First-principles data

r2SCAN+U run on 6H-A phase of Ba3NiSb2O9 finished: conduction-band effective mass = 0.38 m_e
r2SCAN+U run on Sr2FeSbO6 (P-1) finished: conduction-band effective mass = 2.30 m_e
r2SCAN+U run on Ba3MgU2O9 (P-3m1) finished: conduction-band effective mass = 4.80 m_e
r2SCAN+rVV10 run on Cs2HfIBr5 (I4mm) finished: conduction-band effective mass = 1.60 m_e